{"formula": "(113) cubic TiN surface", "sg": "Fm-3m", "case": "unreconstructed, vicinal to (111) with Ti termination, second-lowest PBEsol edge termination at midpoint chemical potentials, Ti the least coordinated atom (3 neighbours), edge N-rich by 0.33 atoms per period relative to crystal and terraces", "experiment": "TiN (Fm-3m): work function = 3.75 eV", "xc": "RPBE on rescaled PBEsol geometries", "remark": "not checked against measurements", "electron work function [eV]": 3.22}
{"formula": "(10-12) hexagonal Co surface", "sg": "P63/mmc", "case": "non-reconstructed, misoriented from (10-11), terraces capped by a narrowly spaced plane pair, energetically preferred edge termination at the PBEsol level, its lowest-coordination site being Co with 7 nearest neighbors", "experiment": "Co (phase not stated): work function = 5 eV (typical literature value)", "xc": "GGA-PBEsol", "remark": "not checked against measurements", "electron work function [eV]": 4.59}
{"formula": "Al3Ga surface alloy on Al(111), confined to the top layer", "xc": "GGA-PBEsol", "remark": "the added element's arrangement is assumed", "electron work function [eV]": 4.11}
{"formula": "cubic Cu", "sg": "Fm-3m", "case": "(100) cleavage with Ta replacing Cu atoms at the fracture plane, 1 Ta per 4 primitive in-plane unit cells (planar density 3.92 × 10¹⁴ cm⁻²), electrically neutral cell, cleaved between layers initially 1.79 Å apart, Ta on the relaxed fracture surface", "xc": "r²SCAN", "electron work function (of the face with Ta) [eV]": 4.26}
{"formula": "1 ML pseudomorphic Ru/Pt(111)", "xc": "GGA-PBEsol", "remark": "the added element's arrangement is assumed", "electron work function [eV]": 5.38}
{"formula": "Ir", "sg": "Fm-3m", "case": "(110) surface, unreconstructed", "experiment": "Ir (phase not stated): work function = 5.42 eV ((110) face, recommended literature value)", "xc": "RPBE on rescaled PBEsol geometries", "remark": "not checked against measurements", "electron work function [eV]": 4.78}
{"formula": "WSi2", "case": "(4 3 -1) face, C11b structure, unreconstructed step edge on a vicinal of (110), 3rd-lowest-energy termination (PBEsol, μ at the midpoint between the pure-element limits), minimum coordination 5 on W, 1 Si atom per period missing compared with bulk and terraces", "xc": "LDA on rescaled PBEsol geometries", "remark": "not checked against measurements", "electron work function [eV]": 4.36}
{"formula": "(10-10) hexagonal SiC surface", "sg": "P63mc", "case": "6H polytype, 16.0 Å slab, relaxed in the 1×1 cell, a cut that shares one atomic plane's atoms between the two sides, with Si and C outermost on both sides", "experiment": "SiC (phase not stated): work function = 3.5 eV (apparent (Richardson) work function, thermionic emission)", "xc": "r²SCAN", "remark": "may depend on the slab's thickness", "electron work function [eV]": 4.94}